Simulation summary

Within r2SCAN meta-GGA, Na₂ZrGe₂O₇ (space group #2) is found to have a root-mean-square displacement of germanium atoms along a at 298 K of 0.071 Å, a √⟨u_b²⟩ of Ge at 298 K of 0.074 Å, a root-mean-square displacement of germanium along the c axis at 298 K of 0.072 Å, a root-mean-square displacement of oxygen atoms along a at 298 K of 0.109 Å, a √⟨u_b²⟩ of O at 298 K of 0.100 Å and a root-mean-square displacement of oxygen along the c axis at 298 K of 0.103 Å.
Within r2SCAN+rVV10 and r2SCAN, SrCaZnSbAs (space group #36) (remark: signs depend on the cell's orientation) is found to have an e15 component of the piezoelectric stress tensor of 0.15 C/m², an e24 component of the piezoelectric stress tensor of 0.31 C/m², an e31 component of the piezoelectric stress tensor of 0.16 C/m², an e32 component of the piezoelectric stress tensor of 0.43 C/m² and an e33 component of the piezoelectric stress tensor of -0.51 C/m².
Within r2SCAN meta-GGA, tri-alpha-PbO2-type zinc tantalate is found to have a root-mean-square displacement of zinc atoms along a at 298 K of 0.083 Å, a √⟨u_b²⟩ of Zn at 298 K of 0.095 Å, a root-mean-square displacement of zinc along the c axis at 298 K of 0.080 Å, a root-mean-square displacement of tantalum atoms along a at 298 K of 0.067 Å, a √⟨u_b²⟩ of Ta at 298 K of 0.066 Å and a root-mean-square displacement of tantalum along the c axis at 298 K of 0.063 Å.
Zr2Pd2InBi (space group I-42d) (at 600 K) was studied in r2SCAN meta-GGA, where its κ_L equals 3.7 W/(m·K), its phonon thermal conductivity of the isotopically pure crystal equals 3.8 W/(m·K), its lattice thermal conductivity at a grain size of 100 nm equals 2.3 W/(m·K), its thermal diffusivity of the lattice equals 2.0 mm²/s, its isochoric heat capacity Cv equals 1.86 MJ/(m³ K) and its anharmonic linewidth/frequency (heat-capacity-weighted, %) equals 1.4.